Calculated properties

mBJ predicts that NaMgAs (space group P4/nmm) (-0.5% uniaxial strain along [100]) has a computed smallest direct gap of 2.347 eV.